DFT results

Q: What does PBEsol ΔSCF on r²SCAN+rVV10 geometries give for a surface Al atom (bonded to 3 O, and to N of the adsorbate; 0.3 Å above the adsorbate-free surface's top heavy atom) beside intact adsorbed MeNH2 on clean α-Al2O3(0001) (at a coverage of 0.73/nm²)?
A: The XPS chemical shift of Al 2p3/2 from the substrate component is -0.28 eV.

Task: estimate the HSE06 ΔSCF on r²SCAN+rVV10 geometries result for a surface Al atom (bonded to 3 N, and to C of the adsorbate; 0.1 Å above the adsorbate-free surface's top heavy atom) beside the adsorbed product of the step ZnEt2 → ZnEt* + Et* on clean AlN(10-10) surface (at a coverage of 1.08/nm²) (remark: its lab check passed, but had no case like this; the product may have lower forms).
Answer: XPS chemical shift of Al 2p3/2 from the substrate component 0.02 eV